formula	symmetry	case	theory	remark	result
Ta2V3Si(10-10) surface	P63/mmc	12.8 Å thick film	GGA-PBE	-	N(E) within ~0.2 eV of EF 1.144 states/eV per atom
ScAuGe	P63mc	(10-10) surface, 14.9 Å film	r²SCAN	-	N(E) within ~0.2 eV of EF 0.370 states/eV per atom
Ga2NP	P3m1	-	GGA-PBE	-	N(E) within ~0.2 eV of EF 0.078 states/eV per atom
PdRu3(1 1 1) surface	Pm-3m	4.4 Å thick film	GGA-PBEsol	doubtful	N(E) within ~0.2 eV of EF 1.484 states/eV per atom
ZrMoCN	P3m1	(11-20) surface, 6.0 Å film	LDA	-	N(E) within ~0.2 eV of EF 0.689 states/eV per atom
LiCdO2	R-3m	-	GGA-PBEsol	-	N(E) within ~0.2 eV of EF 1.100 states/eV per atom; mean magnitude of the group velocity on the Fermi surface 1.984 10⁵ m/s
Na2Au(1 0 1) surface	I4/mcm	6.5 Å thick film	LDA	-	N(E) within ~0.2 eV of EF 0.323 states/eV per atom
S	Pm-3m	(11-20) surface, 16.0 Å film	GGA-PBEsol	-	N(E) within ~0.2 eV of EF 0.473 states/eV per atom
MnP-type ZrTe	Pnma	(100) surface, 3.7 Å film	GGA-PBE	-	N(E) within ~0.2 eV of EF 1.722 states/eV per atom
copper (Cu)	-	film with its surfaces parallel to the (0001) planes, thickness of about 15 Å, with substitution of the outermost Cu by Au	GGA-PBEsol	-	N(E) within ~0.2 eV of EF 0.311 states/eV per atom
MoNi3(1 0 0) surface	Pmmn	6.3 Å thick film	GGA-PBEsol	-	N(E) within ~0.2 eV of EF 1.004 states/eV per atom
orthorhombic ruthenium diboride	-	-	GGA-PBE	-	N(E) within ~0.2 eV of EF 0.211 states/eV per atom
MoCoNiSi6(1 0 0) surface	I4mm	5.5 Å thick film	GGA-PBE	doubtful: the cell's symmetry or starting geometry may have kept it from a lower structure	N(E) within ~0.2 eV of EF 0.486 states/eV per atom
WGeSi(1 1 0) surface	I4mm	4.6 Å thick film	PW91	-	N(E) within ~0.2 eV of EF 0.879 states/eV per atom
CoNiSi2	Pmc21	(010) surface, 5.8 Å film	r²SCAN	-	N(E) within ~0.2 eV of EF 0.725 states/eV per atom
CdCuGe(0 1 0) surface	Ima2	9.5 Å thick film	GGA-PBE	-	N(E) within ~0.2 eV of EF 0.388 states/eV per atom